DFT results

Hf3 Rh1 S6(112̄0) (space group R3̄, No. 148) (film 9.1 angstroms in thickness) was studied in PBEsol, where its surface energy equals 0.82 J/m2.